Calculated properties

Crystal	Symmetry	Case	Method	Remark	Theoretical direct gap Eg,dir [eV]	observed
greenockite (CdS)	-	-	HSE06	-	2.170	band gap 2.4 eV (greenockite)
CaC2-type BaO2	-	+0.8% biaxial strain parallel to (100)	PBE0@PBE	-	4.668	-
BiSbTe3	Cc	at 1 gigapascals	PBE	doubtful: the gap is so narrow that the bands may be crossed or inverted	0.417	-
SiS2	P2_1/c	+0.5% biaxial strain parallel to (100)	B3LYP	-	4.651	-